DFT results

Compound; System; Method; Remark; Result
layered hexagonal (held flat) GaN with In on 8.33% of the cation sites; clamped to the wurtzite phase's (0001) plane at +2% biaxial strain, one quasi-random Ga44In4N48 cell; DFT (LDA); not checked against measurements; "a-axis lattice constant 3.245 Å; lattice constant c 4.872 Å"
wurtzite GaN co-doped with Zn (37.5% of cation sites) and Mo (12.5% of cation sites); fully relaxed, single Ga₂₄Zn₁₈Mo₆N₄₈ SQS; DFT (LDA); not checked against measurements; "a-axis lattice constant 3.197 Å; lattice constant c 5.191 Å"
polar Pca2₁ phase of ZrO₂ with 6.25 cat.% Eu and compensating vacancies on 1.56% of O sites; fully relaxed, single Zr₃₀Eu₂O₆₃ SQS; hybrid DFT (HSE06); not checked against measurements; "a-axis lattice constant 5.276 Å; lattice constant b 5.087 Å; lattice constant c 5.125 Å"
sphalerite-type ZnO with Li and Y occupying 8.33% and 8.33% of the cation sublattice, respectively; fully relaxed, single Zn₄₀Li₄Y₄O₄₈ SQS; r2SCAN+rVV10; not checked against measurements; a-axis lattice constant 4.576 Å
polar orthorhombic Hf₀.₅Zr₀.₅O₂ (space group Pca2_1) with 6.25% of the cations replaced by Al and 3.12% of the anions replaced by Cl; fully relaxed, single Hf₁₅Zr₁₅Al₂O₆₂Cl₂ SQS; DFT (PBEsol); not checked against measurements; "a-axis lattice constant 5.297 Å; lattice constant b 5.038 Å; lattice constant c 5.072 Å"
cubic rocksalt (B1) GaN with lithium and silicon substituting 12.5% and 25% of the cations, respectively; fully relaxed, single Ga₃₀Si₁₂Li₆N₄₈ SQS; DFT (LDA); not checked against measurements; a-axis lattice constant 4.123 Å
sphalerite-type AlN with Li and Hf occupying 4.17% and 8.33% of the cation sublattice, respectively; fully relaxed, single Al₄₂Hf₄Li₂N₄₈ SQS; DFT (LDA); not checked against measurements; a-axis lattice constant 4.396 Å
sphalerite-type AlN with Sr and Zr occupying 8.33% and 8.33% of the cation sublattice, respectively; fully relaxed, single Al₄₀Sr₄Zr₄N₄₈ SQS; DFT (PBEsol); not checked against measurements; a-axis lattice constant 4.511 Å